Computed values

| Compound | Symmetry | System | Theory | Remark | Ordinary Hall coefficient R0 at 295 K in a weak field parallel to a (negative for electron-like carriers) [×10⁻¹⁰ m³/C] | low-field Hall coefficient R0 for H ∥ b at T = 295 K [×10⁻¹⁰ m³/C] | Initial slope dρ_H/dB of the ordinary Hall resistivity at 295 K for B ∥ c (negative if electron-like) [×10⁻¹⁰ m³/C] | Ordinary RH at 295 K (low-field limit, directional average, negative if electron-like) [×10⁻¹⁰ m³/C] |
|---|---|---|---|---|---|---|---|---|
| VYB4 | Pbam, No. 55 | crystal structure from r2SCAN, cell edges c, a, b in order of increasing length | LAK + Boltzmann transport with a constant relaxation time | the same calculation in r2SCAN missed its lab check on Hall coefficients for a constant mean free path; so anisotropic that a polycrystal's value can lie far from the mean | -29.3 | -22.7 | 12.5 | -13.2 |